Simulation summary

* Nb2TiMo (Cmm2), on the lattice of Nb2WMo: r²SCAN calculated band gap 0.00 eV